DFT results

With hybrid DFT (HSE06), we obtain for Ca3MgAg2 (space group P4/mmm) (remark: doubtful: it includes the strain energy of another functional's geometry) a heat of formation of -0.19 eV atom⁻¹.
With PET-OMat-S (machine-learned potential), we obtain for VMo (space group Fd-3m) a heat of formation of -0.10 eV atom⁻¹.
Calculations on CuHgSI (space group #33) with GAM (remark: doubtful: it includes the strain energy of another functional's geometry) yield a heat of formation of -0.13 eV atom⁻¹.
With PBEsol+D3(BJ), we obtain for In<sub>3</sub>Ga<sub>2</sub>AsNSb<sub>3</sub> (space group #1) (remark: doubtful: it includes the strain energy of another functional's geometry) a heat of formation of -0.06 eV atom⁻¹.
Calculations on Ti<sub>8</sub>Si<sub>2</sub>C<sub>3</sub>N (space group #8) with hybrid DFT (HSE06) yield a heat of formation of -1.05 eV atom⁻¹.
With rVV10, we obtain for a sheet of HfSn4SSe9 (space group Cm) (1 layer) a heat of formation of -0.39 eV atom⁻¹.
With DFT (PBEsol), we obtain for InAu<sub>2</sub>Sb (space group #123) a heat of formation of -0.10 eV atom⁻¹.
Calculations on Ni<sub>2</sub>BiS (space group #51) with rev-vdW-DF2 yield a heat of formation of -0.30 eV atom⁻¹.